Computed values

| crystal | symmetry | system | method | result | lab value |
|---|---|---|---|---|---|
| MgAl7 | Fm-3m | - | DFT (LDA) | shear modulus 43 GPa; elastic modulus (E) 109 GPa | - |
| Y2SiCl2 | R-3m | (0001) face | r2SCAN+D4 | ionization energy 4.44 eV | - |
| Mg3Nb6O11 | P-3m1 | - | DFT (r2SCAN) | magnetic moment 0.00 μB per atom | - |
| LuAP perovskite | - | (100) face | DFT (r2SCAN) | γ_surf 1.75 J m⁻² | - |
| MgZn3Se4 | I-42m | temperature: 300 | DFT (PBEsol) | lattice thermal conductivity along the most conductive direction at 300 K from the Boltzmann transport equation with PBEsol 11.52 W/m-K; κ_l,avg (300 K, isotopically pure, BTE, PBEsol) 11.89 W/m-K; four-phonon scattering fraction for heat-carrying phonons at 300 K (BTE, PBEsol) 16.8 %; phonon mean free path at 50% cumulative lattice thermal conductivity at 300 K (BTE, PBEsol) 192.1 nm; a-axis lattice thermal conductivity at 300 K (BTE, PBEsol) 11.50 W/m-K; BTE-calculated LTC parallel to the b axis at 300 K using the PBEsol functional 11.50 W/m-K | - |
| Hf5Si3N | P63/mcm | - | DFT (r2SCAN) | computed band gap E_g 0.00 eV | - |
| Y3ZrPd12 | P4/mmm | - | DFT (r2SCAN) | K_0 148 GPa | - |
| ZnNiMnO4 | Imma | - | r2SCAN+U | magnetic moment 0.14 μB per atom | ZnNiMnO4 (spinel, Fd-3m): saturation moment per atom 0.124 μB (4.2 K) |
| strontium gallate | P21/c | - | r2SCANh | low-frequency dielectric constant 9.6 | static permittivity 9.2 (ceramic, microwave frequency, sintered at 1275 C) |
| CuGeAsTe | Pca21 | temperature: 300 | r2SCAN+rVV10 | 4-phonon to total scattering rate ratio for heat-carrying modes (phonon BTE, r2SCAN, 300 K) 12.2 %; phonon mean free path at 50% cumulative lattice thermal conductivity at 300 K (BTE, r2SCAN) 105.4 nm | - |
| Sc3As2Se | Immm | - | linear response in r2SCAN | EPC constant λ 0.21 | - |
| CaSiTeO6 | P312 | - | Boltzmann equation in the hybrid HSE06 | off-diagonal share of the lattice thermal conductivity at 300 K in an HSE06 BTE calculation 1.15 %; anisotropy factor κ_lat(max)/κ_lat(min) at T = 300 K from the BTE with the HSE06 hybrid functional 2.98; min. principal κ_L (300 K, BTE, HSE06) 5.96 W/m-K; average frequency-normalised phonon broadening at 300 K at the HSE06 level 0.9 %; average lattice thermal conductivity at 300 K (HSE06) 13.83 W/m-K | - |